DFT results

Compound & System & Method & Remark & Result \\
\hline
clean Si(111) 2×2, adatom/rest-atom reconstructed & O atom (in C2H4O2; bonded to C, and to Si of the surface) of reacted acetic acid (inserted into a surface Si-Si bond), at a coverage of 0.65/nm² & r2SCAN ΔSCF on r2SCAN+rVV10 geometries & not checked against measurements; the real surface's full reconstruction is left out; other products may be lower & O 1s binding energy shift relative to O bonded to C in gas-phase AcOH -2.02 eV; ΔBE_initial(O 1s) vs. O bonded to C in AcOH(g) 1.07 eV; final-state contribution to the O 1s core-level shift relative to O bonded to C in gas-phase AcOH -3.09 eV \\
W/o-ZrO2/W stack in short circuit ((001)-oriented Pca2_1 film, (110)-oriented metal) & 8 cation planes thick, bcc W strained to fit the film, abrupt single-domain model, polarization counted from cubic fluorite, with 1/2 O removed and 1/2 N added for each outermost cation at its top interface, polarized away from the top interface & r2SCAN+rVV10 & not checked against measurements & Δ(E_CBM − EF) at the top interface relative to the stoichiometric termination -0.12 eV \\
HfO2(-111) (monoclinic, hydroxylated, 2.3 terminal OH + 2.3 bridging OH + 2.3 H2O per nm²) & surface Hf atom (bonded to 6 O, and to N of the adsorbate; 2.0 Å below the adsorbate-free surface's top heavy atom) beside intact adsorbed aniline, at a coverage of 0.76/nm² & HSE06 ΔSCF on r2SCAN+rVV10 geometries & its lab check passed, but had no case like this; less sure for a transition metal in a compound & Hf 4f7/2 BE shift from the substrate signal 0.20 eV \\
polar orthorhombic (Pca21) HfO2 with Y on 6.25% of the cation sites and compensating vacancies on 1.56% of the O sites & ε = +2% (biaxial), (001) film, Hf30Y2O63 SQS supercell, uniform P reversal, spacer and polar layers trading places & r2SCAN+rVV10 & - & mean displacement of the anion sublattice relative to the cation sublattice 0.491 Å; mean effective charge of an anion over its switching displacement -1.86 e \\